formula  symmetry  case  method  result
beta-tellurium(VI) oxide  -  -4.5% equibiaxial strain in (11-20)  optB88-vdW  E(ε) − E(0) 44.07 meV atom⁻¹; mean in-plane stress (negative in compression) -13.69 GPa
ordered Si0.5Ge0.5  P-6m2, #187  +1% equibiaxial strain in (0001)  OFR2  E(ε) − E(0) 1.714 meV atom⁻¹; mean in-plane stress (negative in compression) 2.123 GPa
ZnGeP2  P-4m2  +1% biaxial strain in the (001) plane  PET-MAD-S 1.6 (machine-learned potential)  E(ε) − E(0) 1.483 meV atom⁻¹; mean in-plane stress (negative in compression) 1.181 GPa
Cd4ZnSeTe4  I-4m2  -0.75% biaxial strain in the (001) plane  PET-MAD-S 1.6 (machine-learned potential)  E(ε) − E(0) 0.512 meV atom⁻¹; mean in-plane stress (negative in compression) -0.340 GPa
In4Ga2As3Sb3  P3m1  -1% uniaxial strain along [1-100]  PBEsol  E(ε) − E(0) 0.603 meV atom⁻¹; uniaxial stress σ (positive in tension) -0.650 GPa
InAl4P3As2  Imm2, #44  -2.4% equibiaxial strain in (001)  SevenNet-l3i5 (machine-learned potential)  E(ε) − E(0) 8.358 meV atom⁻¹; mean in-plane stress (negative in compression) -2.456 GPa
2H-CrS2  P63/mmc  +1.8% shear strain between [11-20] and [0001]  rVV10  E(ε) − E(0) 0.126 meV atom⁻¹; shear component of the stress tensor 0.133 GPa
Heusler TiCu2Al  -  -0.8% equibiaxial strain in (001)  PET-OMat-S (machine-learned potential)  E(ε) − E(0) 0.623 meV atom⁻¹; mean in-plane stress (negative in compression) -0.901 GPa
NbNi4Ga  C2/m  +1% biaxial strain in the (010) plane  SevenNet-0 (machine-learned potential)  E(ε) − E(0) 0.807 meV atom⁻¹; mean in-plane stress (negative in compression) 1.005 GPa
WN2  Fd-3m  +3.6% biaxial strain in the (001) plane, other dimensions held  MS1  E(ε) − E(0) 51.10 meV atom⁻¹; mean in-plane stress (negative in compression) 8.590 GPa
TiSi3C4  Amm2  +2.25% uniaxial strain along [010], other dimensions held  GFN1-xTB (tight binding)  E(ε) − E(0) 5.641 meV atom⁻¹; uniaxial stress σ (positive in tension) 7.001 GPa
LaIr2B2N  I4/mmm, #139  +1.6% strain along the [001] axis, no transverse cell relaxation  SevenNet-0 (machine-learned potential)  E(ε) − E(0) 3.370 meV atom⁻¹; uniaxial stress σ (positive in tension) 5.055 GPa
PbTiF6  Fm-3m, #225  -3% strain applied along the [001] axis  MACE-MPA-0+D3(BJ) (machine-learned potential)  E(ε) − E(0) 8.510 meV atom⁻¹; uniaxial stress σ (positive in tension) -4.696 GPa
BiSbAlS4Br  Cm, #8  -1.6% equibiaxial strain in (001)  rVV10  E(ε) − E(0) 3.311 meV atom⁻¹; mean in-plane stress (negative in compression) -1.373 GPa
scheelite zirconium orthogermanate  -  +0.8% equibiaxial strain in (100)  PET-OMAD-S (machine-learned potential)  E(ε) − E(0) 1.479 meV atom⁻¹; mean in-plane stress (negative in compression) 2.799 GPa
Na2ThP2  P-3m1, #164  +1.5% strain applied along the [0001] axis  r2SCAN  E(ε) − E(0) 0.905 meV atom⁻¹; uniaxial stress σ (positive in tension) 0.776 GPa